Computed values

At the r²SCAN+rVV10 level, the reaction Ga* + 3 F* + 2 HNMe2(g) → Ga vacancy + GaF(NMe2)2(g) + 2 HF(g) at a top Ga atom (originally bonded to 3 F and 2 O) on fluorinated beta-Ga$_{2}$O$_{3}$(010), 11.6 F/nm² (1.37 nm² cell) (remark: this method missed its lab check on which materials etch; the surface is metastable, as it has a lower form) shows an overall reaction energy per removed atom of 5.74 eV.
At the CCSD(T)//ωB97X-D3(BJ) level, gaseous InFCl (name: chlorofluoroindium) (remark: not checked against measurements) shows an ionization energy without geometry relaxation of 9.52 eV, an adiabatic ionization potential of 8.52 eV, a VEA of 2.80 eV, an EA (adiabatic) of 3.30 eV and an anion VDE of 3.73 eV.
According to DD-RSH-CAM, aluminum incorporated on the lead sublattice in Pb$_{2}$ZrTiO$_{6}$ (space group R3m) (on the 3a site with 9 O neighbours at a mean 2.77 Å) (remark: this method missed its lab check) has a (+1/0) donor level above the valence band of 3.08 eV and a (+1/0) donor level below the conduction band of 1.31 eV.
According to HSE06-D3(BJ)//r²SCAN+rVV10, tetrakis(dimethylamido)molybdenum adsorbed on methylated amorphous SiO$_{2}$ with 2.8 Si-CH$_{3}$/nm² and 1.4 OH/nm² (model of SiOCH) (1.45 nm² cell) (remark: not checked against measurements; one patch of a glass that a learned potential made; the slab may have a lower form) has an adsorption energy for molecular (undissociated) adsorption, negative if favourable of -1.02 eV.
According to HSE06 on r²SCAN geometries, an In atom (bonded to 5 O; to 6 O without the defect; 2.56 Å from the defect) at interstitial H (charge -1; as a hydroxyl; nearest metals In at 2.6 Å, In at 2.6 Å, In at 2.6 Å, In at 2.8 Å and In at 3.1 Å) in indium gallium oxide (amorphous, 3 In per 1 Ga) (remark: such values missed their lab check, which had only other elements; a learned potential made the glass; it may ionize in a larger cell; metals trap two of the electrons, and in HSE06 such forms are almost never as stable as charge +1; includes a lasting rearrangement of the glass) has a ¹¹⁵In quadrupolar coupling constant C_Q of -232 MHz.
At the HSE06 hybrid DFT level, Al on Zr's site in monoclinic ZrO2 (space group P21/c) (net spin 1 μB at charge 0 and 0 μB at charge -1) (remark: the same atoms are lower as another defect; such values missed their lab check) shows a ħΩ (charge 0, 0/-1 configuration coordinate) of 35 meV, a relaxation energy in charge state -1, from the equilibrium geometry of charge state 0 of 1.43 eV, a Huang-Rhys parameter for charge state -1, from the relaxed geometry of charge state 0 of 34, a ħΩ (charge -1, 0/-1 configuration coordinate) of 38 meV and a photoluminescence linewidth at 0 K for recombination of a conduction-band electron with the defect in charge state 0 of 0.58 eV.
According to r²SCAN+rVV10, Ca:ZrO$_{2}$ in the antipolar Pbca phase, 3.12 cation% Ca, with compensating V_O on 1.56% of O sites (clamped to the polar phase's (001) plane at 0% biaxial strain, in its own lowest orientation, one quasi-random Zr31CaO63 cell) has an average Bader charge per Ca atom of 1.58 e, an average Bader charge per Zr atom of 2.69 e and an average Bader charge per O atom of -1.35 e.
At the LC-ωPBE-D3(BJ)/SMD//B3LYP-D4 level, the wet-etch step in which the Ge-O bond of the SiGe oxide model Ge(OH)$_{3}$-OSi(OH)$_{3}$ is acid-hydrolyzed with aqueous H$_{3}$O⁺ (3 further explicit waters, etchant at 1 mol/L, associative path) (remark: this method missed its lab check; probably too high, as the hydronium must stay beside the bond) shows a ΔG of the reactant complex vs. separated reactants (25 °C) of 25.7 kJ mol⁻¹, a Gibbs free energy of the first intermediate (adduct) relative to the separated reactants at 25 °C of 51.7 kJ mol⁻¹, a ΔG(IM2) relative to isolated reactants (adduct, T = 25 °C) of 71.2 kJ mol⁻¹ and a relative Gibbs energy of the post-reaction complex (25 °C, separated reactants as zero) of 42.6 kJ mol⁻¹.